{"compound": "amorphous SiO₂ surface model (OH coverage = 4.1 nm⁻²)", "system": "band of the antisymmetric C-H stretch of CH3 bonded to Si (4 modes per cell) at the reacting site after the step O-H* + SiMe3(NEt2) → O-SiMe2(NEt2)* + CH4, 1.5 nm² cell", "method": "GGA-PBEsol", "remark": "not checked against measurements; one small patch, and a learned potential made the glass; the product may have lower forms; rough, from few k-points", "in-plane infrared intensity Ix + Iy per cell [km/mol]": 100}